Formula  Space group  Case  Theory  Result
TaZn3  No. 194  (0001) facet, slab thickness = 15.5 Å  GGA-PBEsol  specific surface energy 2.02 J/m2
PdNi2Al3  No. 123  (101) facet, slab thickness = 8.3 Å  HISS  computed energy gap 0.00 eV
tin sesquioxide  No. 148  2D form, 1 ML  HSE  computed lowest direct band-gap energy E_dir 4.211 eV; mh* (harmonic average over directions) 1.169 m_e
bismuth oxyselenide  No. 15  (001) facet, slab thickness = 5.7 Å  GW (G₀W₀@PBEsol)  computed energy gap 3.64 eV
PdCu4  No. 12  (010) facet, slab thickness = 3.7 Å  r2SCAN+rVV10  D(E) averaged from about 0.2 eV below to about 0.2 eV above EF 0.334 states/eV per atom
TiAu2Cu  No. 123  (110) facet, slab thickness = 6.3 Å  BEEF-vdW  work function 4.63 eV
Lu2ZrO5  No. 63  (001) facet, slab thickness = 5.4 Å  HSE  computed lowest direct band-gap energy E_dir 4.282 eV
Ta8Ru  No. 139  (110) facet, slab thickness = 6.9 Å  r²SCAN  D(E) averaged from about 0.2 eV below to about 0.2 eV above EF 1.056 states/eV per atom